DFT results

Bi2TiO5 in Cmc21, no. 36 was studied in G0W0 from r2SCAN, where its electrons' onset of fast impact ionisation by G0W0 equals 7.63 eV, its theoretical band gap by G0W0, as the ionisation rates use it equals 4.27 eV, its holes' onset of fast impact ionisation by G0W0 equals 7.3 eV and its lifetime of electrons 15 eV above the conduction bottom by G0W0 equals 0.87 fs.
Within r2SCAN, Ti3AlC4 in Pm-3m, no. 221 is found to have an energy of formation of -0.55 eV/atom.
Within PBEsol, ScGe2 in Cmcm is found to have a volume of 17.8 Å³/atom.
The (0 1 1) facet of SrGa2Se2S2 in Cccm, no. 66 was studied in r2SCAN+rVV10, where its surface energy equals 0.39 J/m2.
The (1 1 0) facet of In4As3P in P-43m, no. 215 was studied in r2SCAN+rVV10, where its surface energy equals 0.73 J/m2.
Within r2SCAN, V6O13 in C2/m, no. 12 (remark: the magnetic order is undecided) is found to have a largest atomic moment of 0.75 μB, a magnetisation of 0.22 T, a size of the spin polarisation at Fermi level of 100 % and a lead of parallel spins over the best other order of 1 meV per magnetic atom.
Within r2SCAN+rVV10, Cu2CdSnSe3S in Cm is found to have a free path beyond which half of the heat is carried at 300 K by the Boltzmann equation in r2SCAN of 186.5 nm and a share of the heat-carrying phonons' scattering that is by four-phonon collisions at 300 K by the Boltzmann equation in r2SCAN of 19.7 %.
Within r2SCAN, tetragonal zircon BiVO4 in I41/amd, no. 141 is found to have a density of 6.26 g/cm³, an energy above competing phases of -65 meV/atom and a cohesive energy of 5.15 eV/atom. As measured, it has a density of 6.25 g/cm³ (dreyerite, X-ray).
Within r2SCAN, the (2 0 3) facet of Fe5Co in P4/mmm, no. 123 is found to have a surface energy of 2.70 J/m2.
Within r2SCAN, Mn2VGe in Fm-3m, no. 225 is found to have an energy of formation of -0.25 eV/atom.
Within r2SCAN+rVV10, AgSbTe in Pnma, no. 62 is found to have a net moment of 0.00 μB/atom.
Sc3Al5O12 in Ia-3d, no. 230 was studied in r2SCAN, Reuss's bound at 300 K, where its Reuss bulk modulus at 300 K by r2SCAN equals 185.1 GPa.
Ba3OTe in Pm-3m, no. 221 was studied in Eliashberg theory (on r2SCAN's linear response, with PBEsol's spin-orbit correction), where its Sommerfeld coefficient γ in r2SCAN, with any correction for spin-orbit coupling equals 14.30 mJ/(mol K²), its superconducting temperature by anisotropic Eliashberg theory in r2SCAN, with any correction for spin-orbit coupling equals 2.4 K, its electron-phonon coupling λ equals 0.71, its superconducting temperature by isotropic Eliashberg theory equals 2.3 K, its spread of the superconducting gap over the Fermi surface in r2SCAN, with any correction for spin-orbit coupling equals 33 % and its London penetration depth without defects in r2SCAN, with any correction for spin-orbit coupling equals 55 nm.
Ag2CdSiS4 in Pmn21, no. 31 was studied in Boltzmann equation in the hybrid HSE06, where its share of the lattice thermal conductivity that is tunnelling between modes at 300 K by the Boltzmann equation in HSE06 equals 11.98 %, its ratio of the best direction's lattice thermal conductivity to the worst's at 300 K by the Boltzmann equation in HSE06 equals 1.32, its lattice thermal conductivity in its worst direction at 300 K by the Boltzmann equation in HSE06 equals 0.89 W/(m K), its mean width of the phonons, as a share of their frequency, at 300 K by the Boltzmann equation in HSE06 equals 4.27 % and its mean lattice thermal conductivity in HSE06 at 300 K equals 1.07 W/(m K).
Cu2SnBr6 in R-3, no. 148 was studied in HSE06, where its theoretical band gap equals 1.68 eV.
Within HSE06, K2BeF4 in Pnma, no. 62 is found to have a theoretical least direct gap of 9.45 eV.